Computed values

When NiPtGeO5 [Cc, #9] is calculated with r2SCAN+U, the max. atomic moment is 1.65 μB and the E(lowest non-FM order) − E(FM) is -1 meV per magnetic atom.
When Li3FeN2 [Ibam, #72] is calculated with r2SCAN, the shear elastic modulus is 75 GPa and the Young's modulus E is 178 GPa.
We ran r2SCAN+DMFT at 600 K with a fixed double counting on PdPt3Cu6 [P21/m, #11] and found that its proportion of states on the magnetic ions at the poorer edge of the DMFT band gap, defined as 0 if the gap is absent or set by a broad band is 0.00 %.
When Ba2RuO6 [C2/m, #12] is calculated with r2SCAN (remark: the magnetic order is undecided), the max. atomic moment is 1.05 μB, the saturation magnetisation μ_0M_s is 0.23 T, the Fermi-level spin polarization magnitude is 46 % and the E(lowest non-FM order) − E(FM) is 2 meV per magnetic atom.
When BaLaO2 [R-3m] is calculated with r2SCAN+rVV10, the theoretical density is 6.84 g/cc, the formation energy ΔE_cp relative to the most competing phases is 37 meV atom⁻¹, the cohesion energy is 6.06 eV per atom and the density of states at the Fermi energy is 0.33 per eV per atom.
When Ca5Fe6O14 [R-3, #148] is calculated with r2SCAN, the shear elastic modulus is 36 GPa and the Young's modulus E is 95 GPa.
We ran PBEsol+DMFT at 600 K with a fixed double counting, paramagnetic on Cu2NiS2 [P-421m, #113] (double counting: fixed, bands: pbesol, kelvin: 600) and found that its band gap of the paramagnetic state from DMFT is 0.0 eV, its DMFT mass renormalization is 1.36, its coefficient of the T-linear electronic heat capacity per formula unit in DMFT is 3.2 mJ/(mol K²), its largest PM-state long-lived site magnetic moment along one axis calculated with DMFT is 0.16 μB and its highest DMFT-calculated instantaneous local moment along the quantization axis is 1.03 μB.
When Li2Co(PO4)F [Pnma, #62] is calculated with r2SCAN+U, the shear elastic modulus is 51 GPa and the Young's modulus E is 130 GPa.